Simulation summary

[r2SCAN with hybrid band edges] a-Ti0.8Sc0.2O1.9 on a 4H-SiC substrate (remark: a learned potential made the glass): ΔEv (barrier for holes) = 1.924 eV
[r2SCAN with HSE06 band edges] crystalline Mo3Ru on amorphous ZrO2 with 4.5 O/nm² between them (remark: a learned potential made the glass; doubtful): barrier height ΦBp = 3.407 eV